{"compound": "a-GaZnO (Ga:Zn = 1:1)", "system": "O atom (bonded to 4 Zn; 3.14 Å from the defect) at an O vacancy (charge 0; the missing O was bonded to 2 Ga and 2 Zn; nearest metals Ga at 1.2 Å, Ga at 1.6 Å, Zn at 2.4 Å, Zn at 2.4 Å and Zn at 3.4 Å)", "method": "LAK on r2SCAN geometries", "remark": "such values missed their lab check; a learned potential made the glass", "¹⁷O quadrupole coupling constant (C_Q) [MHz]": -1.44}